At the r2SCAN on r2SCAN+rVV10 geometries level, a surface Ti atom (bonded to 5 N, and to Si of the adsorbate; 0.1 Å below the adsorbate-free surface's top heavy atom) beside reacted SiCl4 (split into Cl3Si (on Ti) and Cl (on Ti)) on bare TiN (100) substrate (adsorbed at an areal density of 0.86/nm²) (remark: other products may be lower) shows a Bader charge of Ti (ground state) of 1.80 e and a Bader charge of Ti (with the core hole, counting its charge) of 1.42 e.
According to r2SCAN on r2SCAN+rVV10 geometries, a surface Ti atom (bonded to H and 8 Si; 0.1 Å below the adsorbate-free surface's top heavy atom) beside intact adsorbed acetone on bare C54-TiSi2(001) (coverage 0.64 per nm²) (remark: the thin slab distorts; the surface is metastable, as it has a lower form) has a Bader charge of Ti (ground state) of 1.22 e and a Bader charge of Ti (with the core hole, counting its charge) of 0.81 e.
According to DFT-r2SCAN, a Ti atom (bonded to 1 O at 1.83 Å and 5 N at 2.09 to 2.26 Å; in the electrode's outer plane) in a stack of TiN(001)/amorphous HfO2/TiN(001) with an excess of 5.2 O atoms nm⁻² (remark: one small model of the interface; the stack has a lower, rebuilt form) has a Bader charge of Ti (ground state) of 2.06 e.
At the r2SCAN on r2SCAN+rVV10 geometries level, a surface Ti atom (bonded to 5 O, and to O of the adsorbate; 1.5 Å below the adsorbate-free surface's top heavy atom) beside the adsorbed product of the step O-Ti(OiPr)3* + H2O → O-Ti(OH)(OiPr)2* + iPrOH (earlier: Ti(OiPr)4 binds at O-H and loses OiPr as iPrOH) on hydroxylated anatase TiO2(001), with 4.7 terminal OH per nm² (coverage 0.78 per nm²) (remark: the real surface's full reconstruction is left out; the product may have lower forms) shows a Bader charge of Ti (ground state) of 2.32 e and a Bader charge of Ti (with the core hole, counting its charge) of 2.10 e.